Calculated properties

When Si on La's site in hexagonal La2O3 in P-3m1 (in its lowest form at each charge) is calculated with DD-r2SCAN (remark: not checked against measurements), the lowest eigenvalue of the elastic dipole tensor in charge state +1, with the Fermi level at the VBM (positive for lattice expansion) is -11.7 eV, the elastic dipole P_mid (intermediate eigenvalue, positive for outward expansion of the crystal), charge +1, E_F = VBM is -11.7 eV and the most positive principal value of the elastic dipole tensor for charge state +1, Fermi level pinned at the VBM (positive for an expansive defect) is 3.9 eV.